Calculations on an O atom (neighbours Ga at 1.82 Å (which has 4 O), Ga at 1.82 Å (3 O), In at 2.16 Å (6 O); 3.1 Å from the defect) at an O vacancy with one H 2.3 Å away (charge 0; as H on metal; the missing O was bonded to 1 Ga and 2 Zn; the metals nearest to the vacant site are Ga at 1.6 Å, Zn at 2.0 Å, Zn at 2.7 Å, Ga at 3.0 Å and Ga at 3.7 Å) in low-density amorphous InGaZnO$_{4}$ (5.53 g/cm³) with LAK on r²SCAN geometries (remark: not checked against measurements; a learned potential made the glass; the structure isn't a minimum in HSE06; it may ionize in a larger cell; this form is never the stable one in HSE06) yield a ¹⁷O isotropic hyperfine coupling constant of -51.2 MHz, a smallest-magnitude principal value of the ¹⁷O hyperfine tensor of -43.8 MHz, an oxygen-17 principal hyperfine parameter A of intermediate magnitude of -43.9 MHz and a ¹⁷O hyperfine coupling A$_{zz}$ (largest-magnitude principal value) of -66.0 MHz. With LAK on r²SCAN geometries, we obtain for an O atom (neighbours Ga at 1.84 Å (which has 4 O), Ga at 1.87 Å (4 O), Zn at 1.99 Å (3 O); 3.4 Å from the defect) at an O vacancy (charge +1; the missing O was bonded to 2 Ga and 2 Zn; nearest metals Zn at 1.8 Å, Zn at 1.8 Å, Ga at 2.1 Å, Ga at 2.4 Å and Ga at 3.5 Å) in Ga-Zn-O in the amorphous phase (Ga:Zn at. ratio 2:1) (remark: not checked against measurements; a learned potential made the glass; this form is never the stable one in HSE06) a ¹⁷O isotropic hyperfine coupling constant of -47.8 MHz, a smallest-magnitude principal value of the ¹⁷O hyperfine tensor of -40.4 MHz, an oxygen-17 principal hyperfine parameter A of intermediate magnitude of -40.7 MHz and a ¹⁷O hyperfine coupling A$_{zz}$ (largest-magnitude principal value) of -62.2 MHz.